Computed values

Q: What does PBE0-D3(BJ) give for the gas-phase reaction SnH3(SiH3) → SnH3 + SiH3?
A: The Sn-Si bond length to the leaving ligand in the reactant is 2.561 Å, the total Mayer-Wiberg bond order to the leaving ligand is 0.99, the relaxed stretching force constant of the bond being broken is 139 N/m, the Bader fragment charge of the leaving ligand before dissociation is -0.04 e and the D<sub>e</sub> (frozen fragment geometries) is 284 kJ/mol.